At the r2SCAN with independent particles and HSE06's gap, at 589 nm level, LiCdBO3 [P-1] (gap: HSE06, wavelength: 589, thickness: 500) shows an index of refraction at λ = 589 nm (if hν is below the direct bandgap) of 1.75 and an optical birefringence at λ = 589 nm (provided ħω is below the direct bandgap) of 0.080. According to r2SCAN with independent particles and G0W0's gap, at 589 nm, rock-salt MgS [Fm-3m] (gap: G0W0, wavelength: 589, thickness: 500) has an index of refraction at λ = 589 nm (if hν is below the direct bandgap) of 2.21 and an optical birefringence at λ = 589 nm (provided ħω is below the direct bandgap) of 0.000.